[r2SCAN] orthorhombic Nb3CN2(001) slab (space group No. 71), 9.4-Å-thick slab: mean nearest-neighbour (NN) spacing = 2.124 angstrom, film thickness measured between the outermost atomic centers = 7.753 angstrom, minimum atomic pair distance r_min = 2.049 angstrom
[HSE06] orthorhombic BaSbO2Cl(100) slab (space group No. 63), 11.6-Å-thick slab: mean nearest-neighbour (NN) spacing = 2.354 angstrom, film thickness measured between the outermost atomic centers = 11.48 angstrom, minimum atomic pair distance r_min = 1.964 angstrom
[PBEsol] hexagonal SnAuEr(10-10) slab (space group No. 186), 4.0-Å-thick slab: mean nearest-neighbour (NN) spacing = 2.802 angstrom, film thickness measured between the outermost atomic centers = 3.368 angstrom, minimum atomic pair distance r_min = 2.691 angstrom
[r2SCAN] hexagonal SnAu2Ba2As(11-20) slab (space group No. 187), 6.9-Å-thick slab: mean nearest-neighbour (NN) spacing = 2.845 angstrom, film thickness measured between the outermost atomic centers = 5.090 angstrom, minimum atomic pair distance r_min = 2.515 angstrom
[r2SCAN] monoclinic CoGe2(100) slab (space group No. 12), 3.6-Å-thick slab: mean nearest-neighbour (NN) spacing = 2.319 angstrom, film thickness measured between the outermost atomic centers = 1.781 angstrom, minimum atomic pair distance r_min = 2.318 angstrom
[r2SCAN] cubic AlGaGe(110) slab (space group No. 216), 4.4-Å-thick slab: mean nearest-neighbour (NN) spacing = 2.621 angstrom, film thickness measured between the outermost atomic centers = 2.403 angstrom, minimum atomic pair distance r_min = 2.605 angstrom
[r2SCAN] tetragonal CuNiPd(110) slab (space group No. 107), 5.6-Å-thick slab: mean nearest-neighbour (NN) spacing = 2.467 angstrom, film thickness measured between the outermost atomic centers = 3.966 angstrom, minimum atomic pair distance r_min = 2.426 angstrom
[HSE06] tetragonal Zn2MgSSe2(100) slab (space group No. 119), 6.0-Å-thick slab: mean nearest-neighbour (NN) spacing = 2.393 angstrom, film thickness measured between the outermost atomic centers = 4.368 angstrom, minimum atomic pair distance r_min = 2.300 angstrom
[r2SCAN] tetragonal CuAu2Ti(110) slab (space group No. 123), 6.3-Å-thick slab: mean nearest-neighbour (NN) spacing = 2.684 angstrom, film thickness measured between the outermost atomic centers = 4.276 angstrom, minimum atomic pair distance r_min = 2.659 angstrom
[HSE06] hexagonal La2O3(10-11) slab (space group No. 164), 11.8-Å-thick slab: mean nearest-neighbour (NN) spacing = 2.281 angstrom, film thickness measured between the outermost atomic centers = 11.24 angstrom, minimum atomic pair distance r_min = 2.184 angstrom
[HSE06] tetragonal TiGeO4(100) slab (space group No. 119), 9.3-Å-thick slab: mean nearest-neighbour (NN) spacing = 1.838 angstrom, film thickness measured between the outermost atomic centers = 7.857 angstrom, minimum atomic pair distance r_min = 1.746 angstrom
[r2SCAN] IrNi5Zn4 (space group P4/mmm), (110) surface, 5.6 Å film: mean nearest-neighbour (NN) spacing = 2.453 angstrom, film thickness measured between the outermost atomic centers = 3.938 angstrom, minimum atomic pair distance r_min = 2.391 angstrom
[HSE06+D3] CdI2 (space group R-3m), sheet, 2 layers: mean nearest-neighbour (NN) spacing = 3.002 angstrom, height difference Δz between the highest and lowest atoms = 10.45 angstrom, mean interlayer d-spacing = 7.028 angstrom
[HSE06] Sr4PbS5 (space group I4/mmm), (100) surface, 6.3 Å film: mean nearest-neighbour (NN) spacing = 2.948 angstrom, film thickness measured between the outermost atomic centers = 4.253 angstrom, minimum atomic pair distance r_min = 2.910 angstrom
[HSE06] monoclinic NbAlO4(110) slab (space group No. 15), 8.6-Å-thick slab: mean nearest-neighbour (NN) spacing = 1.864 angstrom, film thickness measured between the outermost atomic centers = 8.043 angstrom, minimum atomic pair distance r_min = 1.823 angstrom
[r2SCAN] Pt5Cu (space group C2/m), (100) surface, 5.8 Å film: mean nearest-neighbour (NN) spacing = 2.666 angstrom, film thickness measured between the outermost atomic centers = 3.697 angstrom, minimum atomic pair distance r_min = 2.657 angstrom
[r2SCAN] tetragonal NiIr(100) slab (space group No. 141), 5.4-Å-thick slab: mean nearest-neighbour (NN) spacing = 2.523 angstrom, film thickness measured between the outermost atomic centers = 3.505 angstrom, minimum atomic pair distance r_min = 2.520 angstrom
[PBEsol] Cu5Sb, (010) film, about 8 Å thick, with Bi for the outermost Sb: mean nearest-neighbour (NN) spacing = 2.493 angstrom, height difference Δz between the highest and lowest atoms = 6.505 angstrom, substituent–host nearest-neighbor distance in the film = 2.713 angstrom
[r2SCAN] rhombohedral SrBaF2(11-20) slab (space group No. 166), 6.6-Å-thick slab: mean nearest-neighbour (NN) spacing = 2.432 angstrom, film thickness measured between the outermost atomic centers = 4.393 angstrom, minimum atomic pair distance r_min = 2.357 angstrom
[HSE06] monoclinic MoK2O2S2(001) slab (space group No. 15), 12.3-Å-thick slab: mean nearest-neighbour (NN) spacing = 2.165 angstrom, film thickness measured between the outermost atomic centers = 11.69 angstrom, minimum atomic pair distance r_min = 1.728 angstrom
[PBEsol] hexagonal SnAuBa(11-20) slab (space group No. 187), 7.3-Å-thick slab: mean nearest-neighbour (NN) spacing = 2.961 angstrom, film thickness measured between the outermost atomic centers = 5.160 angstrom, minimum atomic pair distance r_min = 2.741 angstrom
[HSE06] monoclinic Y2MgTe4(001) slab (space group No. 12), 13.1-Å-thick slab: mean nearest-neighbour (NN) spacing = 2.890 angstrom, film thickness measured between the outermost atomic centers = 12.52 angstrom, minimum atomic pair distance r_min = 2.762 angstrom
[r2SCAN] Ti4Fe5Ga (space group P4/mmm), (110) surface, 8.2 Å film (remark: doubtful): mean nearest-neighbour (NN) spacing = 2.504 angstrom, film thickness measured between the outermost atomic centers = 7.486 angstrom, minimum atomic pair distance r_min = 2.439 angstrom
[PBEsol] Pd2Zn5, (100) film, about 13 Å thick, with Li for the outermost Zn: mean nearest-neighbour (NN) spacing = 2.565 angstrom, height difference Δz between the highest and lowest atoms = 12.55 angstrom, substituent–host nearest-neighbor distance in the film = 2.586 angstrom
[r2SCAN] monoclinic Pb4SSeTe2(010) slab (space group No. 12), 6.6-Å-thick slab: mean nearest-neighbour (NN) spacing = 2.912 angstrom, film thickness measured between the outermost atomic centers = 4.765 angstrom, minimum atomic pair distance r_min = 2.665 angstrom
[r2SCAN] tetragonal Al3Co(100) slab (space group No. 136), 6.2-Å-thick slab: mean nearest-neighbour (NN) spacing = 2.350 angstrom, film thickness measured between the outermost atomic centers = 4.598 angstrom, minimum atomic pair distance r_min = 2.293 angstrom
[r2SCAN] tetragonal ZnTi(101) slab (space group No. 123), 13.5-Å-thick slab: mean nearest-neighbour (NN) spacing = 2.731 angstrom, film thickness measured between the outermost atomic centers = 11.31 angstrom, minimum atomic pair distance r_min = 2.724 angstrom
[r2SCAN+D3(BJ)] monoclinic TiHfSe4 (space group No. 12), 2D form, 2L: mean nearest-neighbour (NN) spacing = 2.583 angstrom, height difference Δz between the highest and lowest atoms = 9.258 angstrom, mean interlayer d-spacing = 6.136 angstrom
[PBEsol] AuY5Te4, (001)-cut slab, roughly 9 angstroms thick, using the ordered phase's crystallographic axes, outermost yttrium atoms replaced by indium: mean nearest-neighbour (NN) spacing = 2.903 angstrom, height difference Δz between the highest and lowest atoms = 6.285 angstrom, substituent–host nearest-neighbor distance in the film = 2.637 angstrom
[r2SCAN] orthorhombic Mo8W3Ta(001) slab (space group No. 71), 14.2-Å-thick slab: mean nearest-neighbour (NN) spacing = 2.646 angstrom, film thickness measured between the outermost atomic centers = 12.49 angstrom, minimum atomic pair distance r_min = 2.456 angstrom
[PBEsol] orthorhombic CrMo(010) slab (space group No. 65), 12.8-Å-thick slab: mean nearest-neighbour (NN) spacing = 2.515 angstrom, film thickness measured between the outermost atomic centers = 10.77 angstrom, minimum atomic pair distance r_min = 2.396 angstrom
[HSE06] orthorhombic Zn4MgSe4Te(100) slab (space group No. 44), 8.2-Å-thick slab: mean nearest-neighbour (NN) spacing = 2.455 angstrom, film thickness measured between the outermost atomic centers = 7.073 angstrom, minimum atomic pair distance r_min = 2.406 angstrom